Computed values

| formula | symmetry | system | method | remark | calculated band gap [eV] | measured |
|---|---|---|---|---|---|---|
| Cd$_2$Cu$_5$O$_7$ | R3m | - | HSE06 | - | 0.00 | - |
| HfZr$_3$Se$_6$Te$_2$ | P3m1 | +0.75% biaxial strain in the (0001) plane | HSE06+D3(BJ) | - | 0.00 | - |
| Fe$_5$Ga | Cmmm | +0.8% biaxial strain in the (001) plane | HSE06 | - | 0.00 | - |
| Zn5Se3STe | Cm | +2% biaxial strain in the (001) plane, other dimensions held | GW (G₀W₀@HSE06) | - | 2.44 | - |
| In$_3$GaTeS$_3$ | Pm | - | HSE06 | - | 1.82 | - |
| Ti$_4$Ni$_4$In$_2$BiSb | I-4 | - | HSEsol | - | 0.58 | - |
| Ca$_2$Ga$_3$ | Immm | - | PBEsol | - | 0.00 | - |
| Y$_2$Zn$_6$Mg | P-3m1 | - | HSE06 | - | 0.00 | - |
| MgCdSn$_2$Sb$_4$ | I-4 | - | r2SCAN | - | 0.35 | - |
| In$_2$Ga$_2$PSbAsN | Pm | - | LDA | - | 0.00 | - |
| Zr$_2$Si$_2$TeSe | P4mm | +2% biaxial strain in the (110) plane | mBEEF | doubtful: it relaxed to a cell whose proportions differ from the given one's by over 8% | 0.00 | - |
| Hf$_2$Pt$_2$TlSb | I-42d | on the lattice of Hf2Pt2AlSb | HSE06 | - | 1.16 | - |
| Cs$_2$N$_3$I | P4/mbm | - | TPSSh | - | 5.11 | - |
| Al$_5$NP$_3$Sb | Cm | - | vdW-DF-C09 | - | 0.00 | - |
| Au5Se | P-62m | - | MS2 | - | 0.00 | - |
| Cu$_8$SeO$_3$ | F-43m | - | vdW-DF3-opt1 | - | 0.79 | - |
| W$_3$Ir | Pm-3n | - | HSE06 | - | 0.00 | W3Ir (phase not stated): band gap = 0 eV (a metal, no gap) |
| SnC2N2O2 | P-1 | - | HISS | - | 4.55 | - |
| wurtzite AlP | P63mc | +1% biaxial strain in the (0001) plane | LDA | - | 1.76 | unstrained AlP (F-43m): band gap = 2.45 eV (300 K, indirect) |
| Co$_4$Rh | I4/m | - | HSE06 | - | 0.00 | - |
| LaPtTe | P-6m2 | - | HSE06 | - | 0.00 | - |
| bismuth oxyselenide (Bi$_2$O$_2$Se) | I4/mmm | -1.5% biaxial strain in the (110) plane | B1WC | - | 1.26 | - |
| AgCuAl2Te4 | I-4 | - | PBEsol | - | 1.06 | - |
| sodium oxide (Na$_2$O) | P4$_2$/mnm | - | N12 | - | 1.09 | - |